Simulation summary

At the WC level, Ta2Nb2Se3S3 (Pm) shows a density of states N(E) averaged over approximately E_F ± 0.4 eV of 0.456 states/eV per atom.

According to PBEsol, the point defect S_{O} (4-fold site) in CaGeO3 perovskite (Pnma) (1 in 24) has a computed largest gap near E_F of 1.753 eV and a computed energy gap between occupied and unoccupied states of 1.753 eV.